According to PBEsol, CdScSe$_{2}$ (P4/mmm) has a mass density of 6.082 g cm⁻³, an average distance from each atom to its closest neighbor of 2.760 Å, a unit-cell edge length a of 3.904 Å, a cell parameter along the c axis of 5.649 Å and a mean Cd-site bond distance (CN = 6) of 2.782 Å.